DFT results

formula; space group; method; enthalpy of formation [eV/atom]; observed
Ba2BiO4; I4/mmm; r2SCAN; -2.23; -
La2CuSbS5; Ima2; r2SCAN; -1.54; -
chalcopyrite-type BeSiP2; -; r2SCAN; -0.45; -
molysite (FeCl3); R-3; r²SCAN+U+rVV10; -1.05; formation enthalpy -96.4 kcal/mol (291 K)